Calculated properties

PET-MAD-S 1.6 (machine-learned potential) run on Ba2ZrTiO6 in P4mm finished: average volume per atom = 13.9 Å^3/atom
MACE-MPA-0 (machine-learned potential) run on PdNi7Ge4Si4 in Pm, +0.75% equibiaxial strain in (001) finished: average volume per atom = 13.3 Å^3/atom
DFT-PBEsol run on Li2SbNbO6 in R-3, -0.75% uniaxial strain along [0001] finished: average volume per atom = 10.5 Å^3/atom
DFT-r2SCAN run on HfZrSe4 in R-3m finished: average volume per atom = 22.3 Å^3/atom
DFT-PBE run on TiNbVN3 in P-6m2, P-6m2 order with 14% unlike pairs finished: average volume per atom = 9.8 Å^3/atom
DFT (LDA) run on NaBa3BiO6 in R-3c, uniaxially strained by -1% along [1-100] finished: average volume per atom = 16.6 Å^3/atom
MACE-MPA-0 (machine-learned potential) run on TaNS in P2_1/c finished: average volume per atom = 14.0 Å^3/atom
SevenNet-l3i5 (machine-learned potential) run on Ti7NbC4 in R3m finished: average volume per atom = 13.5 Å^3/atom
SevenNet-l3i5 (machine-learned potential) run on Ba2SrTi3O9 in Amm2, -0.5% equibiaxial strain in (001) finished: average volume per atom = 13.0 Å^3/atom
DFT-PBE run on CsKH6GeO6 in R3 finished: average volume per atom = 11.8 Å^3/atom
MACE-MPA-0+D3(BJ) (machine-learned potential) run on WMo2S6 in Cm, uniaxially strained by -0.75% along [010] finished: average volume per atom = 17.5 Å^3/atom
DFT-PBE run on Sm3FeSi2 in Pnma finished: average volume per atom = 23.1 Å^3/atom
PET-OMat-S (machine-learned potential) run on ordered W0.5Mo0.5C in P6_3/mmc, +1.5% equibiaxial strain in (0001) finished: average volume per atom = 10.8 Å^3/atom
PET-OMAD-S+D3(BJ) (machine-learned potential) run on RbInSn2O6 in I-42m, at 4 GPa finished: average volume per atom = 12.3 Å^3/atom
DFT-PBEsol run on ordered Sn0.25Ge0.75Te in Cm, -1.5% equibiaxial strain in (001) (remark: doubtful: this method may have relaxed the cell to another structure than the given one) finished: average volume per atom = 27.1 Å^3/atom
SevenNet-l3i5 (machine-learned potential) run on Sn2GeSi3N8 in Pm, +3.6% equibiaxial strain in (001) finished: average volume per atom = 13.4 Å^3/atom